r2SCAN+D3(BJ) predicts that Ti3Se2S4 (space group #12) (under 2 GPa pressure) has a density of states within about 0.2 eV of the Fermi level of 0.148 states/eV per atom.
DFT (PBEsol) gives Cu2In3 (space group #164) a density of states within about 0.2 eV of the Fermi level of 0.379 states/eV per atom, an elastic constant C11 of 100.3 GPa, an elastic constant C12 of 73.56 GPa, an elastic constant C13 of 58.48 GPa, an elastic constant C33 of 103.2 GPa and an elastic constant C44 of 9.36 GPa.
DFT (PBEsol) predicts that D022 TiAl3 has a density of states within about 0.2 eV of the Fermi level of 0.440 states/eV per atom, a mean Fermi velocity of 4.593 10⁵ m/s, a shear modulus (Hill average) of 92.08 GPa, a Young's modulus (Hill average) of 216.6 GPa, an elastic constant C11 of 201.7 GPa and an elastic constant C12 of 89.20 GPa. Experimentally, it has a shear modulus of 93 GPa (tI8, polycrystal, average of single-crystal constants), a Young's modulus of 215 GPa, a C11 of 217.7 GPa (tetragonal, single crystal) and a C12 of 57.7 GPa (tetragonal, single crystal).
HSE03 predicts that TiNbIn (space group I4mm) (on the lattice of HfNbIn) has a density of states within about 0.2 eV of the Fermi level of 1.013 states/eV per atom and a mean Fermi velocity of 2.790 10⁵ m/s.
WC predicts that HfTaTi2N4 (space group #65) has a density of states within about 0.2 eV of the Fermi level of 0.425 states/eV per atom.
r2SCAN-L gives SrAl2H2 (space group P-3m1) a density of states within about 0.2 eV of the Fermi level of 0.051 states/eV per atom.
mBEEF predicts that omega-phase Nb has a density of states within about 0.2 eV of the Fermi level of 0.924 states/eV per atom and a mean Fermi velocity of 4.582 10⁵ m/s.
hybrid DFT (HSE06) predicts that NiCuIn4 (space group I422) (remark: doubtful) has a density of states within about 0.2 eV of the Fermi level of 0.347 states/eV per atom.
hybrid DFT (HSE06) predicts that MoNi2Ga (space group #123) has a density of states within about 0.2 eV of the Fermi level of 0.516 states/eV per atom, a shear modulus (Hill average) of 92.32 GPa, a Young's modulus (Hill average) of 242.5 GPa, an elastic constant C11 of 348.3 GPa, an elastic constant C12 of 139.9 GPa and an elastic constant C13 of 175.8 GPa.
PBEsol+SOC predicts that VTaSi (space group #129) (at the lattice parameters of HfTaSi) has a density of states within about 0.2 eV of the Fermi level of 0.979 states/eV per atom.
PBEsol+SOC gives Nb5Fe (space group P4/mmm) (+1.6% biaxial strain in the (001) plane) a density of states within about 0.2 eV of the Fermi level of 1.033 states/eV per atom, a largest spin moment on one atom of 1.334 μB and a largest orbital moment on one atom, in size of 0.040 μB.
hybrid DFT (HSE06) gives SnVSe2Te2 (space group #156) a density of states within about 0.2 eV of the Fermi level of 0.355 states/eV per atom, a spin polarisation near the Fermi level of 17.04 % and a largest spin moment on one atom of 1.434 μB.
rVV10 gives Sc2In2N (space group #166) a density of states within about 0.2 eV of the Fermi level of 0.592 states/eV per atom.
rSCAN gives Mg3Sr (space group #225) a density of states within about 0.2 eV of the Fermi level of 0.604 states/eV per atom and a mean Fermi velocity of 5.758 10⁵ m/s.
DFT (PBEsol) predicts that Ir2CuZn (space group #99) has a density of states within about 0.2 eV of the Fermi level of 0.717 states/eV per atom, a mean Fermi velocity of 3.611 10⁵ m/s, a shear modulus (Hill average) of 101.0 GPa, a Young's modulus (Hill average) of 262.8 GPa, an elastic constant C11 of 427.0 GPa and an elastic constant C12 of 127.8 GPa.
DFT (r2SCAN) predicts that PdInBi (space group P63mc) has a density of states within about 0.2 eV of the Fermi level of 0.477 states/eV per atom.